Q: What does PBE give for a neutral titanium-site vacancy (V<sub>Ti</sub>) in orthorhombic TiMo<sub>2</sub>Si<sub>6</sub> (space group C222) (cell size N<sub>atoms</sub> = 36)?
A: The mean outward shift of the defect site's first shell of neighbours is -0.053 Å and the largest shift of a host atom is 0.117 Å.

Task: estimate the PBE result for a film with its surfaces parallel to the (001) planes of Fe<sub>2</sub>NiO<sub>3</sub> (≈13 Å thick, Fe → Co substitution at the outermost Fe sites).
Answer: net magnetic moment 1.46 μB/atom

Task: estimate the MACE-MPA-0 (machine-learned potential) result for a neutral oxygen-site vacancy (V<sub>O</sub>) in orthorhombic Nb<sub>2</sub>OC (space group Imm2) (pure-element reservoirs, 36-atom supercell).
Answer: formation energy 4.67 eV

Task: estimate the HSE06 result for a 2D sheet of trigonal beryllium chloride (BeCl<sub>2</sub>) (space group P-3m1) (number of layers: 1).
Answer: electron affinity 1.17 eV

Q: What does r2SCAN give for a neutral nitrogen-site vacancy (V<sub>N</sub>) (site 1 of 2) in monoclinic In<sub>5</sub>AlN<sub>2</sub>Sb<sub>4</sub> (space group Pm) (pure-element reservoirs, 24-atom supercell)?
A: The formation energy is 0.14 eV.

Q: What does HSE06+D3(BJ) give for orthorhombic VNbO<sub>4</sub> (space group Imm2)?
A: The largest spin moment on one atom is 1.357 μB.

Task: estimate the PBEsol result for monoclinic SiGeN<sub>2</sub>O (space group P2<sub>1</sub>) (remark: doubtful: it includes the strain energy of another functional's geometry).
Answer: energy of mixing from Si2N2O and Ge2N2O in the Cmc21 structure 2.285 meV/atom

Q: What does PBE give for neutral antisite palladium on the germanium sublattice (Pd<sub>Ge</sub>) in tetragonal SrPd<sub>2</sub>Ge<sub>2</sub> (space group I4/mmm) (cell size N<sub>atoms</sub> = 25)?
A: The density of states within about 0.4 eV of the Fermi level is 0.538 states/eV per atom.

Q: What does PBE give for a neutral Ta vacancy in HfTa2C3 (space group P-3m1) (24-atom cell, from the pure elements)?
A: The formation energy is 5.46 eV.

Task: estimate the LDA result for Ga4P3As (space group Cm).
Answer: volume 20.6 Å³/atom

Task: estimate the revPBE+D3(BJ) result for tetragonal CaCdF<sub>4</sub>(101) (space group P4/mmm) (6.4 Å thick film) (remark: doubtful: it includes the strain energy of another functional's geometry).
Answer: surface energy 0.56 J/m2

Q: What does LAK give for neutral antisite aluminum on the magnesium sublattice (Al<sub>Mg</sub>) in orthorhombic MgGaAlO<sub>4</sub> (space group Imma) (pure-element reservoirs, 28-atom supercell) (remark: doubtful: it includes the strain energy of another functional's geometry)?
A: The formation energy is 2.66 eV.